Simulation summary

Compound & Space group & Method & Result \\
\hline
Co$_{2}$YZn & R3m & DFT-PBEsol & polycrystalline longitudinal sound velocity 4.870 km s⁻¹; transverse sound velocity v$_{t}$ of the polycrystalline aggregate 2.612 km s⁻¹; θ$_{D}$ from the mean sound velocity 342.2 K \\
Cl$_{2}$FLu & C2/c & DFT-PBEsol & B$_{0}$ 67 GPa \\